DFT results

## La4CuIn3 intermetallic (space group Pmm2, no. 25), +0.5% [010] uniaxial strain
PET-OMat-S (machine-learned potential) results
cell volume per atom: 31 A^3/atom

## CsClF6 (space group R-3)
GGA-PBEsol results
cell volume per atom: 18 A^3/atom

## YAlF6 (space group Fm-3m)
BLYP results
cell volume per atom: 16 A^3/atom

## tin nickel germanide (SnNi3Ge2) (space group P6/mmm, no. 191)
GGA-PBEsol results
cell volume per atom: 15 A^3/atom

## LiGaSSe (space group I2_12_12_1, no. 24), ε_biax = -3% in the (010) plane
SevenNet-0 (machine-learned potential) results
cell volume per atom: 22 A^3/atom

## MgRhCuGa intermetallic (space group F-43m, no. 216)
PET-OMAD-S (machine-learned potential) results
cell volume per atom: 14 A^3/atom

## W2SeS2Te (space group Cm, no. 8)
r²SCAN+rVV10 results
cell volume per atom: 21 A^3/atom

## CdSnBr4 (space group C2/m)
rVV10 results
cell volume per atom: 32 A^3/atom

## Lu2CN2O2 (space group P6_3/mmc, no. 194)
PET-MAD-S 1.6 (machine-learned potential) results
cell volume per atom: 13 A^3/atom

## SbB3N4 (space group P-4m2, no. 115)
HSE results
cell volume per atom: 8 A^3/atom

## HfTa3CN3 (space group Pm-3m, no. 221)
HSE results
cell volume per atom: 11 A^3/atom

## Hf2SiGe (space group Pmn2_1, no. 31)
SCAN+rVV10 results
cell volume per atom: 17 A^3/atom

## strontium titanium nitride (SrTiN2) (space group P4/nmm, no. 129)
SCAN+rVV10 results
cell volume per atom: 14 A^3/atom

## InAl2BN4 (space group P-42m)
PET-OMAD-S+D3(BJ) (machine-learned potential) results
cell volume per atom: 10 A^3/atom

## CoNi3Si8 (space group Pm-3m), -2.25% uniaxial strain along [110]
r²SCAN results
cell volume per atom: 13 A^3/atom

## MgCdGe2Bi3As (space group P1, no. 1)
PET-OMat-S (machine-learned potential) results
cell volume per atom: 33 A^3/atom

## Li2ScTlS2Se2 (space group P1, no. 1)
PET-OMat-S (machine-learned potential) results
cell volume per atom: 26 A^3/atom

## Ra4S3O (space group C2/m, no. 12)
HSE results
cell volume per atom: 32 A^3/atom

## Sr2Co2OSe2F2 (space group I4/mmm, no. 139), pressure: 12 GPa
GGA-PBEsol results
cell volume per atom: 14 A^3/atom

## A15 Mo3Sn (space group Pm-3n, no. 223), ε_biax = -3% in the (001) plane
GGA-PBEsol results
cell volume per atom: 16 A^3/atom

## HfNbRuZn intermetallic (space group I4/mmm, no. 139)
optB86b-vdW results
cell volume per atom: 17 A^3/atom

## Ag2GeTe3 (space group Cmc2_1, no. 36)
PBE0 results
cell volume per atom: 32 A^3/atom

## Nb2RuN (space group P-6m2)
r²SCAN+rVV10 results
cell volume per atom: 13 A^3/atom

## CuAl7 (space group Pmmm)
r²SCAN+SOC results
cell volume per atom: 15 A^3/atom